| formula | space group | system | theory | result |
|---|---|---|---|---|
| C4H8N2Te4 | C2/m | - | r²SCAN+D3(BJ) | mean atomic volume 16 Å3/atom |
| Li2MnGeSe4 | I-42m | - | PBEsol | conduction-band effective mass 0.86 m_e |
| Li5HF4 | R-3m | - | LDA | bulk modulus B 73 GPa |
| CrRh4 | I4/m | -2% biaxial strain in the (001) plane | r2SCAN | mean atomic volume 13 Å3/atom |